Computed values

| formula | case | method | remark | result |
|---|---|---|---|---|
| hydroxylated α-cristobalite SiO2(101) with 4.9 single silanols per nm² | reaction O-Zr(NMe2)3* + NH3 → O-Zr(NH2)(NMe2)2* + HNMe2 (co-reactant's ligand exchange; following O-H* + Zr(NMe2)4 → O-Zr(NMe2)3* + HNMe2; the grafted Zr is bonded to one O and one OH of the surface), 1.63 nm² cell | RPBE//r2SCAN+rVV10 | r2SCAN+rVV10 missed its lab check on barriers; a barrierless path may exist; a lower path may exist; other bonds change too | reverse reaction barrier relative to the adsorbed product state 2.19 eV |
| (2×1)-reconstructed Si(100) carrying one H on every dimer atom | etch step (*Ge)2(*SiH)SiH + H2O2(g) → (*Ge)2SiH(OH) + *SiH(OH) (H2O2 breaking the Si-Si dimer bond; Ge in place of two of the site's Si neighbours), 1.18 nm² cell | r2SCAN+rVV10 | this method missed its lab check on barriers; a higher saddle may lie on the way; a lower path may exist; its electronic state is in doubt; other bonds change too; the etchant has already bound at the start; the saddle covers only part of the step; the saddle may be that of another motion | activation barrier in the reverse direction 5.66 eV |